Computed values

Compound & Case & Functional & Remark & Segregation energy from an interstitial site in bulk Au (negative if bound) (most stable site) [eV] \\
\hline
C impurity at the Σ5 (310)[001] symmetric tilt grain boundary in face-centered cubic Au & one impurity atom per 0.54 nm² & r²SCAN & this method missed its lab check & -0.88 \\